Calculated properties

[BLYP] Ba4Ir2AlGa in Pm, #6 (remark: doubtful: it includes the strain energy of another functional's geometry): energy of mixing from Ba2IrAl and Ba2IrGa in the R3m structure = -1.927 meV/atom
[PET-OMAD-S (machine-learned potential)] Ba8Ir4AlGa3 in R3m, #160: energy of mixing from Ba2IrAl and Ba2IrGa in the R3m structure = -0.528 meV/atom